compound	symmetry	case	method	remark	result
Y3NiZn2Al3	P-62m	(10-10) surface, 18.0 Å film	r²SCAN	-	mean distance to the nearest neighbour 2.692 Å; distance between the film's outermost nuclei 16.75 Å; shortest distance between two atoms 2.593 Å
rhombohedral Tl₂LaNaI₆	R3	-	HSE	-	lattice constant a 8.575 Å; lattice constant c 22.00 Å
tetragonal RuCoSrGe₂	I4̄m2	V_Co (q = 0), relative to the pure elements, supercell of 25 atoms	r2SCAN+rVV10	-	formation energy 1.16 eV
tetragonal In₃Zn₂	P4/mbm	(100) face, thickness t = 3.6 Å	HSE	-	theoretical band gap 0.00 eV
hexagonal Al₃Au₂IrHf₃	P6̄2m	(101̄0) face, thickness t = 5.8 Å	GGA-PBEsol	-	surface energy 2.14 J/m2
cubic TlHg	Pm3̄m	(110) face, thickness t = 8.0 Å	LDA (VWN)	doubtful: it includes the strain energy of another functional's geometry	surface energy 0.42 J/m2
Ti4Ir2Co	R-3m	neutral Co-on-Ir antisite, 28-atom cell	BEEF-vdW	doubtful	net spin moment of the cell 3.286 μB
trigonal GaInSeTe	P3m1	isolated sheet, 3 layers thick	HSE06+D3	-	theoretical smallest direct gap 0.702 eV
rhombohedral BiPd₂Sr	R3̄m	V_Sr (q = 0), 32 atoms per supercell	HSE	-	density of states within about 0.4 eV of the Fermi level 0.401 states/eV per atom
rhombohedral AlZn₂PdY₄	R3̄m	(101̄0) face, thickness t = 7.2 Å	LDA	-	work function 2.81 eV
tetragonal BaH₅O₃Br	P4/nmm	-	r2SCAN+D3(BJ)	-	theoretical widest gap near the Fermi level 5.505 eV; theoretical gap between filled and empty levels 5.505 eV
tetragonal Al₈Ag₈Ca₃Sr	I4mm	-	r²SCAN	-	density of states within about 0.4 eV of the Fermi level 0.470 states/eV per atom; energy of mixing from SrAg2Al2 and CaAg2Al2 in the P4/nmm structure 1.008 meV/atom
rhombohedral VTi₂ScO₆	R3	Tiᵢ (q = 0), 40 atoms per supercell	r²SCAN	doubtful	density of states within about 0.4 eV of the Fermi level 0.293 states/eV per atom; largest spin moment on one atom 2.040 μB
orthorhombic SnGe₂	Imma	(100) face, film thickness: 8.4 Å, termination: H	MACE-MPA-0 (machine-learned potential)	-	surface energy relative to the bulk and H2 molecules 0.288 J/m²
tetragonal Sc₂GeSe	P4/mmm	-	SevenNet-0 (machine-learned potential)	-	elastic constant C44 14.59 GPa; Poisson's ratio (Hill average) 0.379; longitudinal speed of sound in a polycrystal 4.706 km/s; transverse speed of sound in a polycrystal 2.079 km/s; elastic Debye temperature 254.2 K
C40 chromium disilicide	P6₂22	O_Si, on 1 of 18 sublattice sites	r²SCAN	-	substitution energy 1.59 eV
monoclinic Si₂CN₄	Pc	Ni_Si, on 1 of 8 sublattice sites	r²SCAN	-	substitution energy 6.50 eV
hexagonal ZnCaSi	P6₃/mmc	-	r²SCAN	-	volume 21.0 Å³/atom
RuB2	Pmmn	(100) surface, 5.7 Å film	r²SCAN	-	mean distance to the nearest neighbour 1.850 Å; distance between the film's outermost nuclei 4.121 Å; shortest distance between two atoms 1.700 Å
Y6Al2N	Fm-3m	(111) surface, 21.9 Å film	LDA	-	density of states within about 0.2 eV of the Fermi level 0.865 states/eV per atom
Ba4Ta2O9	P63/m	Ge substituting for O (5-fold site), 1 in 18	HSE	-	mean distance from the doped site to its 2 nearest neighbours 2.396 Å; change in volume per atom 1.259 %
monoclinic La₄SbP₂Se	P2/m	Pᵢ (q = 0), relative to the pure elements, supercell of 32 atoms	LDA	doubtful: it includes the strain energy of another functional's geometry	formation energy 1.18 eV
triclinic Ga₂B₂P₃Sb	P1	Si_P (site 2 of 6), on 1 of 12 sublattice sites	r²SCAN	-	lattice constant a 3.588 Å; lattice constant b 8.378 Å; lattice constant c 9.639 Å; mean distance from the doped site to its nearest neighbour 2.007 Å; change in volume per atom 0.160 %
orthorhombic PtRh₂Zr₅	Fmmm	Bᵢ (q = 0), 32 atoms per supercell	r²SCAN	-	largest shift of a host atom 0.250 Å
trigonal Al₂VHf₃C₂	P3m1	(112̄0) face, thickness t = 4.7 Å	r²SCAN	-	density of states within about 0.2 eV of the Fermi level 0.719 states/eV per atom
KAg2SbSe4	I-42m	(100) surface, 10.5 Å film	r²SCAN	doubtful: the cells may differ in a second way, such as a distortion that only some of them made, so their differences needn't come from the stated change	theoretical smallest direct gap 0.909 eV
rhombohedral BiYO₃	R3̄	-	HSE	-	volume 15.5 Å³/atom
tetragonal Sc₄Ge₂O	I4/mmm	Sn_Ge, on 1 of 10 sublattice sites	GGA-PBEsol	-	substitution energy 0.35 eV
trigonal NbHf₂S₃Te₃	P3m1	-	v2-sregTM	-	density of states within about 0.4 eV of the Fermi level 0.424 states/eV per atom
rhombohedral ZrTl₂Br₆	R3̄	Sc_Zr, on 1 of 4 sublattice sites	HSE	-	theoretical widest gap near the Fermi level 3.411 eV; theoretical gap between filled and empty levels 0.000 eV
β-hafnium molybdate	C2/c	W_Mo, on 1 of 8 sublattice sites	HSE	-	theoretical widest gap near the Fermi level 4.524 eV; theoretical gap between filled and empty levels 4.524 eV
tetragonal IrO₂ (iridium oxide)	P4₂/mnm	Na_Ir, on 1 of 8 sublattice sites	GGA-PBEsol	-	substitution energy -0.03 eV